DFT results

Within HSE06 hybrid DFT, the (B(Mg)–Na(Mg)) defect complex in rock-salt MgO (charge +1, spin 1/2, about C1 symmetry, nucleus: Mg with 6 O at 2.05 to 2.15 Å, 2.15 Å from the atom with the most spin) is found to have a quadrupole coupling eQVzz/h of ²⁵Mg of 4.26 MHz, a field-gradient asymmetry η of 0.21, a net spin on the atom (in its Voronoi cell) of -0.004 electrons, a net s spin on the atom (in its PAW sphere) of -0.001 electrons and a net p spin on the atom (in its PAW sphere) of -0.001 electrons.